Computed values

PBEsol, Reuss's bound at 300 K predicts that LaPdSb (space group P6<sub>3</sub>mc, hexagonal) has a bulk modulus in the Reuss approximation at room temperature calculated with the PBEsol functional of 75.7 GPa.
r2SCAN, from the optical spectrum gives Ta<sub>2</sub>Nb<sub>3</sub> (space group Fmmm, orthorhombic) (wavelength: 827, thickness: 10) a ħω_p (Drude) of 8.08 eV.
r2SCAN+rVV10 gives GeBr·H<sub>2</sub>O (space group Cm, monoclinic) a total magnetic moment per atom of 0.00 μ_B/atom.
r2SCAN+rVV10 gives TlYSe2 (space group R3m) a conduction-band effective mass of 0.60 m_e.
r2SCAN+rVV10 gives BaCuGa<sub>3</sub> (space group I4mm, tetragonal) a solar absorptance of a flat surface of 37 %, a plasmonic quality factor −ε<sub>1</sub>/ε<sub>2</sub> at 532 nm of 0.30, a reflectivity at 532 nm of 54 %, a daylight transmittance at a film thickness of 10 nm of 31 % and a reflectivity difference ΔR between polarisations at λ = 532 nm of 23 points.
rev-vdW-DF2 gives TeI4F2 (space group I4/mmm) a total magnetic moment per atom of 0.00 μ_B/atom.
r2SCAN+rVV10 predicts that Sn(NH<sub>3</sub>)Br<sub>2</sub> (space group Cm, monoclinic) has a mass density of 3.73 g/cm³, an E<sub>hull</sub> (compound itself excluded from the hull) of -13 meV atom⁻¹ and an E<sub>coh</sub> of 3.23 eV atom⁻¹.
HSE gives Li<sub>4</sub>CaAs<sub>2</sub> (space group P6<sub>3</sub>/mmc, hexagonal) a calculated smallest valence-to-conduction band separation at the same k-point of 2.22 eV.
r2SCAN+rVV10 gives ThSb2 (space group I4/mmm) a total magnetic moment per atom of 0.00 μ_B/atom.
r²SCAN gives Ti2AuC (space group P63/mmc) an atomic volume of 13.8 Å^3/atom.
G0W0 with spin-orbit coupling predicts that AcSb2O4I (space group Amm2) has a calculated energy band gap of 2.73 eV.
GGA-PBEsol predicts that La<sub>2</sub>Ge<sub>2</sub>Te (space group R-3m, rhombohedral) has a total magnetic moment per atom of 0.00 μ_B/atom.
r²SCAN gives Na<sub>9</sub>Sn<sub>4</sub> (space group P6<sub>3</sub>/mmc, hexagonal) a ΔE<sub>f</sub> of -0.25 eV atom⁻¹.
r²SCAN gives Ni2BeZn2 (space group I4/mmm) a ΔE<sub>f</sub> of -0.28 eV atom⁻¹.
r2SCAN+rVV10 with independent particles and HSE06's gap predicts that KCuS (space group P63/mmc) has an IPA optical dielectric constant of 5.15, a variation of the optical absorption onset with polarisation of 2.30 eV, a maximum theoretical power conversion efficiency (PCE) of a solar absorber layer 500 nm thick of 27.5 % and an abs. coeff. (589 nm) of 4.36 per μm.
r²SCAN gives ScSiH (space group Cmcm, orthorhombic) a ρ<sub>ph</sub>(300 K) along the most conductive axis of 13.49 μΩ-cm.
r²SCAN predicts that K5BiMoO4 (space group P-1) has a ΔE<sub>f</sub> of -1.63 eV atom⁻¹.
r²SCAN gives BaSiN<sub>2</sub> (space group Cmce, orthorhombic) a maximum eigenvalue of the hole effective-mass tensor of 5.56 m_e, an energy separation between the highest and second-highest valence bands at the VBM k-point of 0.38 eV, a minimum vertical separation between the two lowest conduction bands near the CBM of 0.00 eV, a minimum splitting between the top two valence bands near the VBM of 0.19 eV, a splitting between the spin-up and spin-down conduction band minima of 0.00 eV and a splitting between the spin-up and spin-down valence band maxima of 0.00 eV.
HSE gives GaSnO(BO<sub>3</sub>) (space group Pnma, orthorhombic) a calculated energy band gap of 3.86 eV.
r²SCAN gives Cs12Zr6AsF33 (space group P1) a high-frequency dielectric constant ε<sub>∞</sub> of 2.62, a lowest optical phonon frequency of 23 1/cm, a top of the phonon spectrum at Γ with the LO–TO correction applied of 568 1/cm, a maximum principal-axis Born charge Z* for Zr of 11.27 e and a maximum principal refractive index n<sub>max</sub> of 1.75.
r²SCAN gives SrPtIn<sub>4</sub> (space group Cmcm, orthorhombic) a mass density of 8.34 g/cm³, an E<sub>hull</sub> (compound itself excluded from the hull) of -1 meV atom⁻¹, an E<sub>coh</sub> of 3.46 eV atom⁻¹ and a density of states at the Fermi level of 0.32 per eV per atom.
HSE predicts that CsNa2NbSe4 (space group I-42m) has a calculated energy band gap of 2.53 eV.
In the lab, KBrO3 (R3m) shows a formation enthalpy of -358 kJ/mol (trigonal). r2SCAN+rVV10 gives KBrO3 (space group R3m) a ΔE<sub>f</sub> of -0.72 eV atom⁻¹.
Boltzmann equation in PET-OMat, on a structure that the potential relaxed and DFT didn't gives Sr3Ir(CN)3 (space group P63/m) (temperature: 300) an average lattice thermal conductivity at room temperature from the Boltzmann transport equation with a machine-learned potential of 1.42 W/(m·K), a mean phonon thermal conductivity κ<sub>ph</sub> at room temperature for isotopically pure material (Boltzmann transport, machine-learned force field) of 1.42 W/(m·K), a MLIP-BTE average phonon linewidth normalized by frequency at room temperature of 5.8 %, an off-diagonal fraction κ<sub>OD</sub>/κ<sub>L</sub> at room temperature (phonon Boltzmann transport, MLFF) of 12 %, a Γ<sub>4ph</sub>/Γ<sub>total</sub> of heat-carrying modes (300 K, BTE, ML potential) of 23 % and a mean free path above which phonons carry half of the heat at room temperature (Boltzmann transport, machine-learned potential) of 19.8 nm.
r²SCAN predicts that CsHoZnTe3 (space group Cmcm) (remark: 4f moments left out) has a total magnetic moment per atom of 0.00 μ_B/atom.
r²SCAN predicts that ScCo<sub>3</sub>B<sub>2</sub> (space group P6/mmm, hexagonal) has a largest atomic magnetic moment of 0.56 μ_B, a magnetisation μ<sub>0M</sub> of 0.00 T, an absolute DOS spin polarization at E<sub>F</sub> of 0.0 % and an energy of the lowest non-ferromagnetic order relative to the ferromagnetic state of -11 meV per magnetic atom.
r2SCAN with independent particles and HSE06's gap gives rhombohedral HgTiO<sub>3</sub> (space group R3c, rhombohedral) an IPA optical dielectric constant of 6.24, an Abbe no. of 14.0, a variation of the optical absorption onset with polarisation of 0.08 eV, a maximum theoretical power conversion efficiency (PCE) of a solar absorber layer 500 nm thick of 2.1 % and an abs. coeff. (589 nm) of 0.00 per μm.
r2SCAN, from the optical spectrum predicts that Mg<sub>2</sub>Pd<sub>4</sub>PbSi (space group R-3m, rhombohedral) has a ħω_p (Drude) of 5.81 eV.
r2SCAN+rVV10, from the Fermi surface gives LaAl<sub>2</sub>Ge<sub>2</sub> (space group P-3m1, trigonal) an average plasma frequency ω<sub>p</sub> of 4.46 eV.
r²SCAN gives CaZnSi (space group P-6m2) a ρ(300 K) of 33.4 μΩ-cm.
r²SCAN gives CsCu<sub>4</sub>P<sub>2</sub> (space group Cmmm, orthorhombic) an atomic volume of 19.3 Å^3/atom.
r2SCAN+rVV10 gives KVTeO<sub>6</sub> (space group Pnma, orthorhombic) a total magnetic moment per atom of 0.00 μ_B/atom.